When an O atom (bonded to 2 In and 1 Zn; 1.70 Å from the defect) at interstitial H (charge +1; as a hydroxyl; nearest metals Ga at 2.5 Å, Ga at 2.5 Å, Zn at 2.6 Å, In at 2.9 Å and In at 3.2 Å) in amorphous InGaZnO4 of low density (4.75 g/cm³) is calculated with LAK on r2SCAN geometries (remark: such values missed their lab check; a learned potential made the glass; the structure isn't a minimum in HSE06), the ¹⁷O C_Q is -3.07 MHz.
When an O atom (bonded to 1 In, 2 Ga and 1 Zn at 1.85 to 2.31 Å) in non-crystalline In–Ga–Zn oxide with [In]:[Ga]:[Zn] = 1:1:2 (undefected host, quenched structure no. 3) is calculated with LAK on r2SCAN geometries (remark: such values missed their lab check; a learned potential made the glass), the ¹⁷O C_Q is 3.13 MHz.
When an O atom (bonded to 1 In and 4 Zn; 2.99 Å from the defect) at an O vacancy (charge 0; the missing O was bonded to 1 In and 3 Zn; nearest metals Zn at 1.7 Å, Zn at 1.9 Å, In at 2.2 Å, Zn at 2.4 Å and Zn at 3.1 Å) in a-In-Zn-O (cation ratio In:Zn = 1:3) is calculated with r2SCAN (remark: such values missed their lab check; a learned potential made the glass; it may ionize in a larger cell), the ¹⁷O C_Q is 1.51 MHz and the electric-field-gradient (EFG) asymmetry η is 0.68.
When an O atom (neighbours Ga at 1.82 Å (which has 4 O), Zn at 1.99 Å (4 O), In at 2.09 Å (5 O); 2.85 Å from the defect) at an O vacancy (charge +2; the missing O was bonded to 2 In and 1 Ga; nearest metals In at 2.2 Å, Ga at 2.9 Å, Zn at 3.2 Å, In at 3.4 Å and Ga at 3.8 Å) in non-crystalline In–Ga–Zn oxide with [In]:[Ga]:[Zn] = 2:1:1 is calculated with LAK on r2SCAN geometries (remark: such values missed their lab check; a learned potential made the glass), the ¹⁷O C_Q is 5.43 MHz and the electric-field-gradient (EFG) asymmetry η is 0.25.
When an O atom (bonded to 2 In and 1 Ga; 3.06 Å from the defect) at interstitial H (charge -1; as a hydroxyl; nearest metals Ga at 2.4 Å, In at 2.5 Å, Ga at 3.0 Å, In at 3.3 Å and Ga at 3.3 Å) in non-crystalline In–Ga–Zn oxide with [In]:[Ga]:[Zn] = 1:2:1 is calculated with HSE06 on r2SCAN geometries (remark: such values missed their lab check; a learned potential made the glass; metals trap two of the electrons, and in HSE06 such forms are almost never as stable as charge +1; includes a lasting rearrangement of the glass), the ¹⁷O C_Q is 5.13 MHz.
We ran LAK on r2SCAN geometries on an O atom (bonded to 5 In; to 4 In without the defect; 3.62 Å from the defect) at interstitial H (charge -1; as a hydroxyl; nearest metals In at 2.6 Å, In at 2.7 Å, In at 2.8 Å, In at 2.9 Å and In at 2.9 Å) in glassy In$_2$O$_3$ (remark: such values missed their lab check; a learned potential made the glass; it may ionize in a larger cell; metals trap two of the electrons, and in HSE06 such forms are almost never as stable as charge +1; includes a lasting rearrangement of the glass) and found that its ¹⁷O C_Q is 2.26 MHz.
When an O atom (bonded to 3 In and 1 Zn; 3.77 Å from the defect) at interstitial H (charge -1; as H on metal; nearest metals Zn at 1.7 Å, Zn at 1.8 Å, Zn at 2.7 Å, Zn at 3.1 Å and Zn at 3.2 Å) in non-crystalline In–Ga–Zn oxide with [In]:[Ga]:[Zn] = 5:1:6 is calculated with r2SCAN (remark: such values missed their lab check; a learned potential made the glass; usually not the lowest form at this charge; the sign means little, as η is near 1), the ¹⁷O C_Q is 1.64 MHz and the electric-field-gradient (EFG) asymmetry η is 0.92.
We ran HSE06 on r2SCAN geometries on an O atom (bonded to 1 In, 2 Ga and 1 Zn; 3.05 Å from the defect) at an O vacancy (charge 0; the missing O was bonded to 2 In and 2 Ga; nearest metals Ga at 1.5 Å, Ga at 1.9 Å, In at 2.4 Å, In at 2.5 Å and Zn at 3.5 Å) in amorphous In-Ga-Zn oxide (In:Ga:Zn = 4:2:3) (remark: such values missed their lab check; a learned potential made the glass; it may ionize in a larger cell) and found that its ¹⁷O C_Q is -3.29 MHz.